Compound, Space group, Case, Method, low-frequency dielectric constant
zinc-blende beryllium telluride, -, "[110], [001] shear strain component = +6.75%", r²SCAN, 8
Na2AsPS4, P1, -1% uniaxial strain along [001], GGA-PBEsol, 9